Calculated properties

- tetragonal Ga5Ti2Zr (I4/mmm, No. 139): r²SCAN zirconium electric field gradient (V_zz) 0.63 ×10²¹ V/m², quadrupole asymmetry parameter for zirconium 0.00, magnitude of e²qQ/h at the Zr site 2.67 MHz, position of the highest-frequency peak in the zirconium NQR spectrum 0.801 MHz, titanium electric field gradient (V_zz) 2.96 ×10²¹ V/m², quadrupole asymmetry parameter for titanium 0.00
- orthorhombic IrHfSc (Pnma, No. 62): r²SCAN imaginary dielectric function ε_2 (interband only) at 0.5 eV 54, imaginary dielectric function ε_2 (interband only) at 0.75 eV 29, imaginary dielectric function ε_2 (interband only) at 1 eV 20, imaginary dielectric function ε_2 (interband only) at 1.25 eV 18, imaginary dielectric function ε_2 (interband only) at 1.5 eV 18, imaginary dielectric function ε_2 (interband only) at 2 eV 17
- delafossite CuNdO2: r2SCAN shifted to the HSE06 gap static index of refraction (electronic only) 2.05, high-frequency dielectric constant ε_∞ 4.21, real part of the complex refractive index at 589 nm 2.14, optical birefringence (λ → ∞) 0.133, birefringence value (Δn) at λ = 589 nm 0.168, Abbe coefficient 16
- Sr2PdPt4Si3 (P-4m2): r²SCAN C11 158 GPa, C12 91.8 GPa, C13 124 GPa, C33 177 GPa, C66 13.1 GPa